Simulation summary

| formula | space group | system | method | inertial (conductivity) effective mass at 300 K with 10²⁰ electrons/cm³ [m0] | maximum n-type power factor at 300 K (τ = 10 fs) [μW/(cm K²)] | n-type PF_max (best axis, 300 K, τ = 10 fs) [μW/(cm K²)] | hole m*_cond at p = 10²⁰ cm⁻³ and 300 K [m0] | p-type power factor maximised over carrier concentration at 300 K for a 10 fs scattering time [μW/(cm K²)] | (S²σ)_max for hole doping along the highest-PF axis (CRTA, τ = 10 fs, T = 300 K) [μW/(cm K²)] |
|---|---|---|---|---|---|---|---|---|---|
| Cu3 Ta1 Te4 | P4̄3m | temperature: 300, doping: 20 | r2SCAN with spin-orbit coupling | 1.25 | 13.5 | 13.5 | 0.56 | 5.6 | 5.6 |
| Cs1 Hg1 Te3 Y1 | Cmcm | temperature: 300, doping: 20 | r2SCAN with spin-orbit coupling | 0.50 | 4.0 | 10.2 | 0.53 | 4.0 | 7.6 |